1. Ag₂GeTe₃ (space group Cc), Ga replacing Ge, 1 of 6 replaced: r2SCAN lattice parameter a 7.640 Å, b 13.52 Å, c 7.622 Å, avg. dopant–NN distance (4 neighbors) 2.645 Å, ΔV_atom/V_atom -0.534 %